| Formula | System | Functional | Remark | Segregation energy at the most stable site, relative to a substitutional site in bulk WSi2 (negative = favorable segregation) [eV] |
|---|---|---|---|---|
| W substitution for Si at the (114)[1-10] symmetric tilt GB in C11b-type WSi2 | one antisite atom per 0.82 nm² | RPBE | not checked against measurements | -2.93 |